Computed values

Pd2LaSb2(100) surface (space group P4/nmm) by r²SCAN+rVV10 -> surface energy per unit area 1.0 J m⁻²
V4SiSb2 (space group I4/mcm) by r2SCAN meta-GGA -> crystallographic density Dx 6.65 g cm⁻³, energy relative to the most stable decomposition products 10 meV per atom, cohesive energy Ec 4.44 eV atom⁻¹, electronic density of states at the Fermi level N(EF) 0.62 per eV per atom
ordered Ga0.5Al0.5Sb (space group I-42d) by the study of doping limits (r²SCAN+rVV10, against HSE06's band edges) -> Fermi-level limit for hole doping, measured upward from the top of the valence band -0.66 eV, n-type doping limit below the conduction band minimum 0.09 eV
InZnSbTe (space group R3m) by r²SCAN+rVV10 -> magnetization M 0.0 μB per atom